First-principles data

r2SCAN run on MnIr4 [I4/m] (remark: not the ground state) finished: magnetic moment = 0.68 μB per atom
PBEsol run on tetragonal Zn₃SSe₂ [I4̄m2], (100) facet, t_film = 5.9 Å finished: ionization energy = 5.71 eV
r2SCAN run on monoclinic BaHBr₂ [P2/m], v_{Br}⁰ defect (14-fold site), 32-atom supercell, elemental reference states finished: formation energy = 4.44 eV
r2SCAN run on Cd3ZnS2Se2 [Amm2], (010) surface, 15.8 Å film finished: calculated smallest direct gap = 1.425 eV